| formula | space group | case | functional | remark | result |
|---|---|---|---|---|---|
| Al3GaP4 | P-43m, cubic | substitutional Ni on the Al site, chemically ordered alloy, elemental reservoirs (Δμ_i = 0 for all species) | HSE | a hybrid suits this metal reservoir poorly; not checked against measurements | formation energy for E_F in the middle of the band gap 1.84 eV; most stable charge state with the Fermi level at midgap -1 e; E_f(q = 0, E_F = E_VBM) 2.40 eV; E_f(q = -1, E_F = E_VBM) 3.00 eV; E_f(q = -2, E_F = E_VBM) 5.12 eV |
| bixbyite In2O3 | - | substitutional Bi on the In site, charge +1, spin 1/2, on the In site with 6 O at a mean 2.19 Å, about C2 symmetry, nucleus: In with 6 O at 2.12 to 2.26 Å, 3.42 Å from the atom with the most spin, mean of 2 alike | PBEsol on HSE06 geometries | the isotropic part lacks core polarization | ¹¹⁵In isotropic hyperfine constant 6.20 MHz; axial hyperfine parameter b for indium-115 (with A∥ = a + 2b) 0.12 MHz |
| antimony-doped 2H-MoSe2 (P63/mmc) at a doping level of 3.2×10²⁰ atoms/cm³ (1% Se-site substitution) | - | layered bulk crystal, periodic neutral dopants, pristine r2SCAN+rVV10 cell, no SOC | LAK on r2SCAN+rVV10 geometries | the same calculation in HSE06 missed its lab check | theoretical E_g(charged) − E_g(neutral) for the undoped host with as many holes in jellium 0.001 eV; optical effective mass for the same hole doping modelled by a uniform neutralising background instead of dopants 0.945 m0; unscreened intraband plasma energy ħω_p of the undoped host cell charged with an equal number of holes in jellium 0.686 eV |
| H-terminated InP(001)-(2×2) | - | reaction Zn(CH3)2(g) + H* → ZnCH3* + CH4(g) (exchange with a surface group; the molecule's C atom bonds to the surface group's H atom, and the rest of the molecule stays on the surface) at a surface P atom, every dimer bearing a single H, lateral cell area of 1.39 nm² | transition-state theory on r2SCAN+rVV10 | not checked against measurements | lg(r/s⁻¹) per free surface site, gas → TS, 1 Torr, 400 °C -0.5; lg(r/s⁻¹) per free surface site, gas → TS, 1 Torr, 550 °C 0.0; lg(r/s⁻¹) per free surface site, gas → TS, 1 Torr, 700 °C 0.3; log10[k(400 °C)/s⁻¹], starting from the adsorbed state 5.9; log10[k(550 °C)/s⁻¹], starting from the adsorbed state 7.1; log10[k(700 °C)/s⁻¹], starting from the adsorbed state 7.9 |
| amorphous Ga-Zn-O with Ga:Zn = 2:1 | - | O atom (neighbours Ga at 1.90 Å (which has 4 O), Ga at 1.94 Å (4 O), Zn at 2.00 Å (4 O); 1.95 Å from the defect) at an O vacancy (charge +2; the missing O was bonded to 2 Ga and 1 Zn; nearest metals Zn at 1.8 Å, Ga at 2.1 Å, Ga at 2.6 Å, Zn at 3.0 Å and Ga at 3.3 Å) | r2SCAN with a full core hole | such values missed their lab check; a learned potential made the glass | defect-induced shift of the same atom's O K-edge onset 0.03 eV; O K-edge NEXAFS centroid shift referenced to the same atom without the defect 0.26 eV |
| gas-phase reaction Al(C2H5)3 + CH3CH2OH → Al(CH3CH2O)(C2H5)2 + C2H6 | - | - | transition-state theory with Eckart tunneling on PW6B95-D3(BJ)//ωB97X-D3(BJ) | the same calculation in ωB97M-V missed its lab check on rates; overstated, as the saddle lies below the reactants | log10 of the high-pressure-limit rate constant (cm³ molecule⁻¹ s⁻¹) at 100 °C -12.2; log10 of the high-pressure-limit rate constant (cm³ molecule⁻¹ s⁻¹) at 200 °C -12.8; log10 of the high-pressure-limit rate constant (cm³ molecule⁻¹ s⁻¹) at 300 °C -13.2; log10 of the high-pressure-limit rate constant (cm³ molecule⁻¹ s⁻¹) at 400 °C -13.5 |
| an N vacancy near the interface of Si3N4 on the polar faces of Al0.25Ga0.75N | - | 1.5 Å into the amorphous Si3N4 from interface 1, the metal face, (0001), of Al0.25Ga0.75N against Si3N4, total charge +1, reaction: the N vacancy + H2 → 2 H on its cations | r²SCAN | one path at one site in one model; the bonds that change differ from those named; not checked against measurements | activation energy of the forward reaction 0.54 eV; activation energy of the reverse reaction 1.00 eV; energy difference between final and initial states, E_f − E_i -0.46 eV |
| CpH adsorbed on Al/Cu-terminated η2-CuAl(001) (axes b < c < a) | - | - | detailed balance with unit sticking on r2SCAN+rVV10//rev-vdW-DF2 | the same calculation in rev-vdW-DF2 missed its lab check on binding energies | log10(k_des/s⁻¹) at 200 °C 0.2; log10(k_des/s⁻¹) at 300 °C 3.3; log10(k_des/s⁻¹) at 400 °C 5.4 |
| reaction Al(CH3CH(CH2)CH3)(acac)* → Al(acac)* + CH3CH(CH2)CH3* on Al-terminated Ni2Al3(10-11) | - | acac: acetylacetonate | harmonic transition-state theory on r2SCAN+rVV10//rev-vdW-DF2 | the same calculation in rev-vdW-DF2 missed its lab check on barriers | log10 of the rate constant of the forward reaction in s⁻¹ at 200 °C 0.3; log10 of the rate constant of the forward reaction in s⁻¹ at 300 °C 2.5; log10 of the rate constant of the forward reaction in s⁻¹ at 400 °C 4.1; log10 of the backward rate constant in site⁻¹ s⁻¹ at 300 °C and unit coverages 6.0 |
| O GB diffusion in fcc Ir (along the Σ7 (321)[-111] symmetric tilt GB) | - | - | GGA-PBEsol | the same calculation in r2SCAN missed its lab check | energy of substitutional O relative to the lowest-energy O configuration there 0.00 eV; excess energy of O on an interstitial site over the most favorable O configuration there 0.27 eV |
| hexagonal La2O3 | P-3m1, trigonal | H interstitial defect adjacent to substitutional Sr on the La site, most stable configuration of each charge state | HSE | not checked against measurements | formation energy change ΔE_form of the defect in charge state 0 for a -1.5% hydrostatic change in cell volume 63 meV; formation energy change ΔE_form of the defect in charge state 0 for a +1.5% hydrostatic change in cell volume -70 meV; change in defect formation energy at -2% biaxial strain in the (001) plane for charge state 0 186 meV; change in defect formation energy at +2% biaxial strain in the (001) plane for charge state 0 -221 meV; E_form(ε = -1%) − E_form(ε = 0), uniaxial σ ∥ [100], q = 0, lowest-energy orientation 0 meV; E_form(ε = +1%) − E_form(ε = 0), uniaxial σ ∥ [100], q = 0, lowest-energy orientation -42 meV |
| aqueous cleavage of the Si-H bond of SiH(CH3)2-H (a cluster model of hydrogen-rich SiC or SiCO) by water | - | microsolvated by 3 additional waters, in pure water, direct adduct-free channel | PBE0-D3(BJ)/SMD//B3LYP-D4 | this method missed its lab check; the change with temperature is unreliable | log10 k (Eyring, per bond, k in s⁻¹, 80 °C, pure water) -9.1; log10 k (Eyring, per bond, k in s⁻¹, 160 °C, pure water) -6.6 |
| the reaction Hf(NH)I3* → HfNI3* + H* on Hf/N-terminated HfN(100) | - | - | harmonic transition-state theory on r2SCAN+rVV10//rev-vdW-DF2 | the same calculation in rev-vdW-DF2 missed its lab check on barriers | log10 of the rate constant of the forward reaction in s⁻¹ at 200 °C -5.0; log10 of the rate constant of the forward reaction in s⁻¹ at 300 °C -1.9; log10 of the rate constant of the forward reaction in s⁻¹ at 400 °C 0.3; log10 of the backward rate constant in site⁻¹ s⁻¹ at 300 °C and unit coverages -1.5 |
| amorphous In-Ga-Zn oxide (In:Ga:Zn = 1:1:2) | - | O atom (bonded to 1 In, 1 Ga and 2 Zn at 1.87 to 2.16 Å), defect-free, quenched sample 8 | LAK on r2SCAN geometries | such values missed their lab check; a learned potential made the glass; the sign means little, as η is near 1 | ¹⁷O quadrupole coupling constant (C_Q) 2.95 MHz |
| lone Re ad-atom on Au(111) | - | - | transition-state theory on RPBE with r2SCAN+rVV10's prefactor | the same calculation in r2SCAN+rVV10 missed its lab check on barriers; the prefactor is assumed, and may be tenfold off | surface exchange rate per path for the adatom at 25 °C 1.5e+09 s⁻¹; surface exchange rate per path for the adatom at 100 °C 6.3e+09 s⁻¹; surface exchange rate per path for the adatom at 250 °C 3.3e+10 s⁻¹; surface exchange rate per path for the adatom at 400 °C 8.1e+10 s⁻¹ |
| amorphous SiO2 between W(110) electrodes with 1.8 more O per nm² | - | added Al atom (bonded to 4 O at 1.72 to 1.83 Å; 3.0 Å into the amorphous SiO2 from the electrode's outer plane) at Al on Si's site (3.0 Å into the amorphous SiO2 from the electrode's outer plane) in a stack | LAK ΔSCF on r2SCAN geometries | atoms' shifts narrowly missed their lab check; one small model of the interface; the stack has a lower, rebuilt form; includes a wider rearrangement of the stack; the oxide's binding energies are probably too high | Al 2p XPS peak position in binding energy (E_F = 0, calibrated to one measured peak) 74.93 eV |
| gaseous Nb(O)H(OiPr)2 | - | name: hydridodiisopropoxooxoniobium | G0W0@ωB97X-D3(BJ)//ωB97X-D3(BJ) | not checked against measurements | binding energy of occupied level 1, counted from the highest, with levels of like energy grouped 10.6 eV; binding energy of occupied level 2, counted from the highest, with levels of like energy grouped 10.6 eV; binding energy of occupied level 3, counted from the highest, with levels of like energy grouped 10.8 eV; binding energy of occupied level 4, counted from the highest, with levels of like energy grouped 11.2 eV; binding energy of occupied level 5, counted from the highest, with levels of like energy grouped 11.6 eV; binding energy of occupied level 6, counted from the highest, with levels of like energy grouped 12.0 eV |
| pristine (0001) facet of α-phase Al2O3 | - | Se atom (bonded to 2 H, and to Al of the surface) of intact adsorbed H2Se, adsorption density 0.73 nm⁻² | HSE06 ΔSCF on r2SCAN+rVV10 geometries | not checked against measurements; at best metastable, as a reacted form is lower | ΔE_B(Se 3d5/2) relative to Se bound to 2 H in H2Se(g) -0.36 eV |
| SiH3-SiH3/OH⁻ etch reaction (silicon cluster model, Si-Si bond breaking, aqueous) | - | explicit solvation by 4 further H2O, 1 mol dm⁻³ etchant, by an associative mechanism | DLPNO-CCSD(T)/CBS//B3LYP-D4 plus ωB97M-V/SMD solvation | this method missed its lab check; the change with temperature is unreliable | log10 of the per-bond transition state theory rate in s⁻¹ at 80 °C in 1 M etchant 4.1 |
| Hf0.5Zr0.5O2 (polar orthorhombic Pca2₁) doped with Eu on 12.5% of the cation sublattice and charge-balanced by vacancies on 3.12% of O sites | - | stress-free, single Hf14Zr14Eu4O62 special quasirandom structure, collective polarization reversal through the Pbcm intermediate with oxygen crossing the cation planes | r2SCAN+rVV10 | not checked against measurements | ferroelectric switching barrier 162.5 meV per formula unit; relative energy of the reversed state (initial state = 0, dopants not redistributed) 27.0 meV per formula unit; P_sp (half the switching charge along c) 69.5 μC cm⁻² |
| Hf0.5Zr0.5O2, o-phase, Pbca, antipolar | - | polar-phase (101) in-plane lattice, ε_∥ = -2%, this phase in its lowest-energy epitaxial orientation, single quasirandom Hf16Zr16O64 supercell | r2SCAN+rVV10 | - | average Bader charge of Hf 2.73 e; average Bader charge of Zr 2.69 e; average Bader charge of O -1.35 e |
| rearranged form of bare β-Si3N4(0001), after adsorbing 2.7 HF per nm² | - | removal of one surface atom as NH3(g), 1.50 nm² cell | r2SCAN+rVV10 | not checked against measurements; a rebuilt layer, which a real surface needn't reach; an upper bound | removal energy at the easiest site found, with any ligands taken from the surface 9.84 eV |
| Mo((CH3)3CN)2(N(CH3)2)2 adsorbed on Si-terminated tetragonal MoSi2(112) precovered with 4.8 Cl per nm² | - | 1.65 nm² cell | optB88-vdW//rev-vdW-DF2 | the same calculation in rev-vdW-DF2 missed its lab check on clean surfaces; the surface itself rearranges; the layer rearranges into a higher form than its reference, and a lower one may exist; it binds differently on the clean surface | shift in adsorption energy vs. the clean surface (positive if weaker) 1.38 eV |
| Ru diffusion along the Mo(110)/Ti-terminated TiN(111) coincidence interface | - | domain-matched at 14:13 surface unit cells, 0.8° twist, TiN carrying strains of 0.2% and -2.7% | RPBE | the same calculation in r2SCAN missed its lab check; an idealized interface | ΔE_seg (reference: most stable solute site in bulk Mo, negative = segregation favored) -0.59 eV |